DFT results

Ge5Si2 [C2/m], Sb substituting for Ge (site 1 of 5), 5% Sb; DFT-PBEsol; lattice constant a: 13.25 Å; lattice constant b: 4.013 Å; lattice constant c: 11.92 Å; mean distance from the doped site to its 4 nearest neighbours: 2.621 Å; change in volume per atom: 2.104 %
VFeCoAl [F-43m, No. 216]; DFT (LDA); lattice constant a: 5.603 Å; density: 7.275 g/cm³; mean distance to the nearest neighbour: 2.426 Å; shortest distance between two atoms: 2.426 Å
Mg6CuSb [Amm2, No. 38]; DFT-r2SCAN; lattice constant a: 4.925 Å; lattice constant b: 6.135 Å; lattice constant c: 11.26 Å
rock salt LiI; DFT-PBEsol; lattice constant a: 5.915 Å; density: 4.295 g/cm³; mean distance to the nearest neighbour: 2.958 Å; shortest distance between two atoms: 2.958 Å; vs measured: a = 6 Å (rock salt, X-ray diffraction), density = 4.061 g/cm³ (NaCl structure, 298 K, X-ray density, X-ray diffraction)